Q: What does DFT (r2SCAN) give for Y4AsO4Cl [P2/m]?
A: The a is 6.607 Å, the b-axis lattice constant is 3.839 Å, the lattice parameter c is 6.783 Å and the β (conventional cell) is 90.81 deg.

Q: What does DFT (LDA) give for F substituting for O in Y2O3 [R-3c] (1 in 18)?
A: The a is 5.751 Å, the lattice parameter c is 14.65 Å, the doped-site bond distance d_avg, averaged over the 4 nearest neighbours is 2.377 Å and the per-atom volume change ΔV/V0 is 0.392 %.

Task: estimate the DFT-PBEsol result for Sn substituting for Sb in Al2AsSb [R3m] (1 in 7).
Answer: a 4.166 Å, lattice parameter c 20.77 Å, doped-site bond distance d_avg, averaged over the 4 nearest neighbours 2.605 Å and per-atom volume change ΔV/V0 -0.143 %

Task: estimate the DFT-PBE result for Sn substituting for In (site 5 of 5) in Au4In7Bi [Amm2] (14.3% Sn).
Answer: a 4.742 Å, b-axis lattice constant 9.544 Å, lattice parameter c 13.54 Å, doped-site bond distance d_avg, averaged over the 4 nearest neighbours 2.914 Å and per-atom volume change ΔV/V0 0.494 %